GGA-PBEsol predicts that Be3ZnO3Se [#6] (-1.5% [100] uniaxial strain) has an effective mass of electrons of 0.38 m₀.

PET-MAD-S 1.6+D3(BJ) (machine-learned potential) predicts that an ultrathin sheet of PtS2 (+1.2% in-plane biaxial strain) (remark: without LO-TO splitting) has an ω_max(Γ) of 321 cm-1.

PBE+U gives MgFeTi2O6 [#1] a mean atomic volume of 10.7 Å³/atom.

RPBE gives TiMo2ReS8 [P3m1] (remark: doubtful: it includes the strain energy of another functional's geometry) a formation energy of -0.66 eV/atom.

GGA-PBE predicts that CuO [P42/mmc] (+1.6% biaxial strain in the (001) plane) has an electronic DOS in a window of about ±0.2 eV centered on the Fermi energy of 0.549 states/eV per atom, an avg. Fermi velocity vF of 3.026 10⁵ m/s, an energy relative to the unstrained structure of 2.286 meV/atom and an average of the two in-plane principal stresses (tension taken as positive) of 2.861 GPa.

GGA-PBE gives MoGa4 [#71] an electronic DOS in a window of about ±0.2 eV centered on the Fermi energy of 0.279 states/eV per atom.

GGA-PBE predicts that MoPt2-type VNi2 (+1.5% equibiaxial strain in (010), other strain components zero) has an electronic DOS in a window of about ±0.2 eV centered on the Fermi energy of 0.885 states/eV per atom and an avg. Fermi velocity vF of 3.350 10⁵ m/s.

vdW-DF-C09 predicts that Ba3Al2Pb2 [#71] (remark: without LO-TO splitting) has an ω_max(Γ) of 373 cm-1.

r²SCAN predicts that ordered Ta0.5Nb0.5C [#12] (-1.6% [001] uniaxial strain) has a calculated energy gap of 0.00 eV.

LAK predicts that Ba3HfZr2O9 [#65] has a calculated energy gap of 4.00 eV.

HSE06@PBE gives KLaZr2O6 [P4/mmm] a calculated energy gap of 4.85 eV.

GGA-PBEsol predicts that Li2ThN2 [#147] (6 GPa) has an effective mass of electrons of 0.92 m₀.

PBE+U predicts that MgNi2Ta2O8 [#15] has a magnetic moment of 0.31 μB/atom.

PET-OMat-S (machine-learned potential) predicts that InGa2P3 [#119] (under biaxial strain of +0.75% in the (110) plane) has a mean atomic volume of 22.8 Å³/atom.

GGA-PBE predicts that FeCoNi [#156] (under +3.6% shear between [0001] and [1-100]) has an average nearest-neighbor distance of 2.495 Å, a shortest Ni–neighbor distance in the first coordination shell of 2.498 Å and a first-shell Ni bond distance (max.) of 2.534 Å.

LAK gives PdNi2 [Immm] an electronic DOS in a window of about ±0.2 eV centered on the Fermi energy of 1.165 states/eV per atom, an avg. Fermi velocity vF of 2.930 10⁵ m/s, a spin polarization ratio near the Fermi energy of -79.35 % and a largest local spin magnetic moment μ_spin of 0.958 μ_B.